DFT results

- splitting of a free BOI molecule into neutral BI and O fragments: B2GP-PLYP-D3(BJ)//ωB97X-D3(BJ) (remark: not checked against measurements) bond strength (BDE, 0 K) 8.59 eV
- amorphous InGaZnO4 of low density (5.53 g/cm³), O vacancy (charge +1; the missing O was bonded to 2 In and 1 Ga; nearest metals In at 2.0 Å, Ga at 2.0 Å, In at 2.7 Å, Ga at 2.9 Å and Zn at 3.3 Å): r2SCAN meta-GGA (remark: not checked against measurements; a learned potential made the glass; this form is never the stable one in HSE06) second-moment width √M_2 of the full In, Ga and H ESR hyperfine envelope 152.0 mT, rms width of the whole ESR spectrum from In, Ga and H hyperfine coupling with the dominant nucleus omitted 36.4 mT, participation ratio (PR) of the spin density as a fraction of a roughly 170-atom cell 0.051
- gaseous AsFBr⁺, singlet, cation of: bromofluoroarsenic: ωB97X-D3(BJ) ω_1 (harmonic, 3 modes in ascending order) 221 1/cm, ω_2 (harmonic, 3 modes in ascending order) 398 1/cm, ω_3 (harmonic, 3 modes in ascending order) 799 1/cm
- reaction [Hf(OH)4(H2O)2] + C2H5NO2 ⇌ [Hf(C2H4NO2)(OH)3(H2O)2] + H2O in aqueous solution, ligand, in any protonation state: acetohydroxamate: r2SCAN-D4/SMD//B3LYP-D4 with 12 explicit outer waters (remark: not checked against measurements, and ωB97M-V/SMD's mean absolute error on binding constants is 1.8 log units) log10 equilibrium constant (25 °C) 8.8
- the aqueous oxidation of the Ga-Sb bond of GaCl2(H2O)-SbH2 (a cluster model of GaSb) by H2O2, 3 further explicit waters, etchant at 1 mol/L, multistep oxidation: r2SCAN-D4/SMD//B3LYP-D4 (remark: this method missed its lab check; the change with temperature is unreliable; B3LYP-D4 and ωB97M-V disagree, so the saddle may be misplaced; the metal has fewer neighbors than in many solids, so may react far more easily than its film; the metal may hold too few waters; ωB97M-V's barriers on metals are below measured ones) common logarithm of the transition-state theory (TST) rate per bond per second in 1 molar etchant at 80 °C 4.1
- a-Si3N4 with 4.3 NH2/nm² and 4.3 NH/nm², Si atom (bonded to 4 F, and to N of the surface) of intact adsorbed SiF4, areal coverage of 0.86 per square nanometer: r2SCAN ΔSCF on r2SCAN+rVV10 geometries (remark: its lab check passed, but had no case like this; one small patch, and a learned potential made the glass; the surface is metastable, as it has a lower form; at best metastable, as a reacted form is lower) Si 2p3/2 core-level binding energy (CLBE, from the surface's pre-adsorption vacuum level, aligned to one measured peak) 108.21 eV, Si 2p3/2 binding energy shift relative to the substrate peak 2.98 eV, initial-state contribution to the Si 2p3/2 core-level shift relative to the substrate peak 1.65 eV, screening component of the substrate-referenced silicon 2p3/2 binding-energy shift 1.33 eV
- gas-phase reaction Ti(OMe)3(OiPr) → TiH(OMe)3 + Me2CO: r2SCAN-D4//PBE0-D3(BJ) (remark: not checked against measurements) enthalpy change of the reaction at 298 K 205.6 kJ/mol
- SiOCH model surface of methylated a-SiO2 (2.8 Si-CH3/nm², 1.4 OH/nm²), reaction OH* + AcOH → OAc* + H2O (AcOH = acetic acid), cell footprint 1.45 nm²: r2SCAN+rVV10 (remark: this method missed its lab check on barriers; one patch of a glass that a learned potential made; the slab may have a lower form) E_TS relative to the separated reactants -0.02 eV
- loss of one Br atom from adsorbed BHBr2 to the Mo(110) surface, leaving BHBr* and Br*: harmonic transition-state theory on optB88-vdW//rev-vdW-DF2 (remark: the same calculation in rev-vdW-DF2 missed its lab check on barriers; the saddle is mainly another motion than the bond's breaking) log10(k_1/s⁻¹), forward step, T = 200 °C 12.1, log10(k_1/s⁻¹), forward step, T = 300 °C 12.2, log10(k_1/s⁻¹), forward step, T = 400 °C 12.2, log10 of the reverse rate constant in s⁻¹ at 300 °C, per site at unit coverages 1.9, log10 of the fraction of gas-phase collisions with the surface that lead to reaction at 300 °C 0.0
- gaseous Mo(C2H5)Cl3: ωB97M-V//ωB97X-D3(BJ) ground-state spin multiplicity (2S+1) 3
- amorphous In-Ga oxide (In:Ga = 2:1), O atom (bonded to 3 In and 1 Ga; 2.66 Å from the defect) at an O vacancy (charge +2; the missing O was bonded to 1 In and 2 Ga; nearest metals Ga at 2.1 Å, In at 2.4 Å, Ga at 2.6 Å, In at 3.3 Å and In at 3.3 Å): HSE06 on r2SCAN geometries (remark: such values missed their lab check; a learned potential made the glass) NQCC C_Q for ¹⁷O -3.01 MHz
- α-Al2O3 (R-3c), Bi on Al's site, in its lowest form at each charge: r2SCAN meta-GGA (remark: not checked against measurements) relaxation volume at charge +1, Fermi level at the top of the valence band 15.2 Å3, relaxation volume at charge +1, Fermi level at the bottom of the conduction band 23.1 Å3
- adsorbate-free W(110) against non-crystalline Si3N4 with 4.3 NH2 and 4.3 NH per square nanometre, initial uptake of HfCl4 after the inhibitor dichlorodimethylsilane (100 Pa; a full layer wherever it stays), 10 Pa precursor partial pressure: transition-state theory on rev-vdW-DF2//r2SCAN+rVV10 (no better than guessing on published processes) (remark: this method missed its lab check on sticking probabilities; first steps on ideal surfaces, not a film's selectivity; one patch of a glass that a learned potential made; the limits are for a further step that takes 1 s or no time; the slab has a lower form; this approach missed its lab check on selectivity; uptake on W(110) is rough) lower limit of log10 of the uptake-rate ratio W(110)/Si3N4 at 150 °C 6.5, lower limit of log10 of the uptake-rate ratio W(110)/Si3N4 at 250 °C 3.1, lower limit of log10 of the uptake-rate ratio W(110)/Si3N4 at 350 °C 0.7, upper limit of log10 of the uptake rate on W(110) over that on Si3N4 at 150 °C 17.3, upper limit of log10 of the uptake rate on W(110) over that on Si3N4 at 250 °C 15.1, upper limit of log10 of the uptake rate on W(110) over that on Si3N4 at 350 °C 13.2
- reaction SiClCH3* → SiCH3* + Cl* on Si-terminated ZrSi2(021) (axes c < a < b): r2SCAN+rVV10//rev-vdW-DF2 (remark: the same calculation in rev-vdW-DF2 missed its lab check) activation energy from the adsorbed reactant 0.43 eV
- HF attack on a Si(CH3)(OH)2-NHSiH3 cluster representing SiCN with Si–N bond rupture in aqueous medium, plus 3 explicit H2O, etchant conc. 1 M, proceeding associatively: DLPNO-CCSD(T)/CBS//B3LYP-D4 plus ωB97M-V/SMD solvation (remark: this method missed its lab check; ωB97M-V's Si-N barriers are far below those from measured etch rates) free energy of activation ΔG_act (25 °C, max. rise from reactants or any prior minimum) 55.4 kJ/mol, common logarithm of the transition-state theory (TST) rate per bond per second in 1 molar etchant at 25 °C 3.1
- isolated neutral W–Tl atom pair, lowest-energy state found, with respect to the isolated atoms: scalar-relativistic r2SCAN (remark: not checked against measurements) E_int at R = 1 Å 339.3 eV, E_int at R = 1.1 Å 216.2 eV
- (CH3)2NNH2 adsorbed on Ru(0001) precovered with 1.3 dmbd per nm², 1.59 nm² cell, dmbd: 2,3-dimethylbutadiene: rev-vdW-DF2 minimum adsorbate–surface N–Ru distance 2.19 angstrom, C–N bond length in the adsorbate 1.48 angstrom, d_N–N of the adsorbed species 1.49 angstrom
- bimolecular oxidative-addition reaction between Rh(CH2CHCH2)(CO)2(g) and HCl(g) producing RhH(CH2CHCH2)Cl(CO)2(g): PBE0-D3(BJ)//ωB97X-D3(BJ) (remark: the same calculation in ωB97M-V missed its lab check on activation energies) activation enthalpy ΔH‡ at 298 K for the singlet pathway from isolated reactants 49.6 kJ/mol
- B-substituted wurtzite GaN (8.33% cation-site substitution), (0001) layer biaxially strained by +2%, one quasi-random Ga44B4N48 structure, one polar domain: DFT (PBEsol) (remark: not checked against measurements) e33 0.92 C/m², e31 -0.20 C/m², e15 -0.13 C/m², piezoelectric modulus e31,f of a laterally clamped film -0.42 C/m²
- gaseous [(LiBr)2]⁻, doublet, rearranged, anion of: lithium bromide dimer: ωB97X-D3(BJ) ZPE 0.088 eV
- conversion of aqueous [Pb(H2O)6]²⁺ to [Pb(CH2N5)(H2O)4]⁺ with uptake of one CH2N5⁻ and loss of 2 H2O, ligand, in any protonation state: 5-aminotetrazolate: DLPNO-CCSD(T)/CBS//B3LYP-D4 plus ωB97M-V/SMD solvation with no outer waters (remark: the same calculation in ωB97M-V/SMD missed its lab check; the method's mean absolute error on like measurements is 9.5 log units) base-10 logarithm of the binding constant K at 25 °C 5.4
- interstitial O in amorphous In-Zn-O with an In/Zn atomic ratio of 1/3, at a site where it rests at charge 0 as a peroxide ion, with O bonded to Zn at 2.06 Å, Zn at 2.06 Å, In at 2.40 Å, and O bonded to Zn at 1.96 Å, Zn at 2.16 Å, Zn at 2.24 Å: HISS (remark: a learned potential made the glass; not checked against measurements, and a related check on crystals missed; a single hole may be bound too weakly; one site in one model; a lower form of another sort isn't counted) acceptor level (0/1−) below E_c 0.03 eV, acceptor level (0/1−) above E_v 2.99 eV
- charge-compensated Nb-doped polar orthorhombic Hf0.5Zr0.5O2 (Pca2_1) with Nb on 12.5% and vacancies on 3.12% of the cation sites, fully relaxed, single Zr14Hf13Nb4O64 SQS: DFT (PBEsol) (remark: not checked against measurements) theoretical energy gap (counting any defect levels) 2.9 eV
- the reaction Nb(CH3)3Cl* → Nb(CH3)2Cl* + CH3* on Si-terminated NbSi2(10-12): harmonic transition-state theory on rev-vdW-DF2 (remark: this method missed its lab check on barriers; the path may rise further; the barrier may be too low, as DFT didn't follow the whole path; only an estimate, as no saddle converged) log10(k_1/s⁻¹), forward step, T = 200 °C 12.0, log10(k_1/s⁻¹), forward step, T = 300 °C 12.1, log10(k_1/s⁻¹), forward step, T = 400 °C 12.1
- IrCl3(a) + AlH2(a) → AlH2Cl(a) + IrCl2(a) on an Ir(111) surface: harmonic transition-state theory on optB88-vdW//rev-vdW-DF2 (remark: the same calculation in rev-vdW-DF2 missed its lab check on barriers; a bond is so stretched that an adsorbate may be little more than its pieces; no saddle, as the path falls straight to the products) common logarithm of the rate constant of the forward reaction in s⁻¹ per site, at 200 °C and unit coverages 10.5, common logarithm of the rate constant of the forward reaction in s⁻¹ per site, at 300 °C and unit coverages 11.0, common logarithm of the rate constant of the forward reaction in s⁻¹ per site, at 400 °C and unit coverages 11.3, log10 of the reverse rate constant in s⁻¹ at 300 °C, per site at unit coverages -1.7
- β-Ga2O3 (C2/m), Fe on Ga's site next to interstitial H, charge +1, at a 6-fold site of Ga, Cs symmetry, local vibrational mode: the highest of 3, mainly a stretch of O-H: r2SCAN meta-GGA (remark: rough, as the stretch pulls hard on its neighbours) harmonic frequency ω 2113 1/cm, harmonic wavenumber with deuterium substituted for the hydrogen atom of the defect 1560 1/cm, harmonic wavenumber after ¹⁶O → ¹⁸O isotopic substitution of one oxygen atom 1.06 Å from the defect's hydrogen 2104 1/cm
- gaseous MoCl4(NCMe), name: (acetonitrile)tetrachloromolybdenum: ωB97M-V//ωB97X-D3(BJ) energy of the optimised cation relative to the vertically ionised molecule -0.18 eV, negative-ion energy change on relaxing from the neutral's geometry -0.83 eV
- a Si dangling bond (backed by three C) near the interface of SiO2 on 4H-SiC(1-100), 0.2 Å into the 4H-SiC from interface 1, total charge 0, reaction: Si• + H2 → Si-H + H: RPBE (remark: one path at one site in one model; the end was held apart, and is no minimum; the same calculation in HSE06 missed its lab check) final-state energy, E_FS, with the bare neutral dangling bond and H2 in the gas phase as the energy zero 1.32 eV
- the gas-phase ion-pair formation e⁻ + PtI3 → PtI2⁺ + I⁻ + e⁻: PBE0-D3(BJ)//ωB97X-D3(BJ) (remark: not checked against measurements) thermochemical threshold at 0 K 7.70 eV
- Ru substituting for one Si atom in the outermost atomic layer of Si-terminated Mo3Si(110): BEEF-vdW on rescaled rev-vdW-DF2 geometries (remark: the same calculation in rev-vdW-DF2 missed its lab check on pure metals) substitution energy of Ru for Si relative to bulk Ru and bulk Si 2.16 eV, seg. energy (ref. like site at depth 3.2 Å, negative favors this site) 0.41 eV
- wurtzite GaN (P63mc), vacancy of Ga next to a vacancy of N, charge +3, spin 3/2, about Cs symmetry, nucleus: Ga with 4 N at 1.93 to 1.95 Å, 1.94 Å from the atom with the most spin, mean of 2 alike: HSE06 hybrid DFT (remark: a state with opposed spins is lower; the ground state is unsure) C_Q(⁶⁹Ga) 12.8 MHz, asymmetry parameter η 0.23, integrated spin magnetization in the atom's Voronoi volume -0.005 electrons, site-projected net spin of s character (PAW sphere) -0.006 electrons, l = 1 component of the spin population in the atom's PAW sphere -0.011 electrons, integrated d spin density inside the atomic PAW sphere 0.009 electrons
- the gas-phase dissociation InBr2I → InBrI + Br: CCSD(T)//ωB97X-D3(BJ) (remark: not checked against measurements) bond strength (BDE, 0 K) 3.13 eV